Calculated properties

AM05 predicts that MgCdZr2Zn2 (Imma) (remark: doubtful: it includes the strain energy of another functional's geometry) has an energy of mixing from MgZrZn and CdZrZn in the P4/nmm structure of -24.20 meV/atom.